Computed values

cadmoselite (CdSe), P interstitial defect (P_i)
functional: r2SCAN+rVV10
remark: this charge state isn't settled
distance from the P atom to its nearest neighbour, Se (charge +3): 2.34 Å
distance from the P atom to its nearest neighbour, Se (charge +1): 2.33 Å
distance from the P atom to its nearest neighbour, Se (charge 0): 2.21 Å
distance from the P atom to its nearest neighbour, Se (charge -1): 2.27 Å

cristobalite-like GeSe2 (I-42d, #122), P substitutional on Ge (P_Ge)
functional: DD-RSH-CAM
distance from the P atom to its nearest neighbour, Se (charge +1): 2.22 Å
displacement of the P atom from the lattice site (charge +1): 0.01 Å
distance from the P atom to its nearest neighbour, Se (charge -1): 2.30 Å
displacement of the P atom from the lattice site (charge -1): 0.47 Å

As2Se3 (C2/m), P on Se's site, on the 4i site with 3 As neighbours at a mean 2.64 Å
functional: HSE
distance from the P atom to its nearest neighbour, Se (charge +1): 2.29 Å
displacement of the P atom from the lattice site (charge +1): 0.83 Å
distance from the P atom to its nearest neighbour, As (charge -1): 2.37 Å
displacement of the P atom from the lattice site (charge -1): 0.18 Å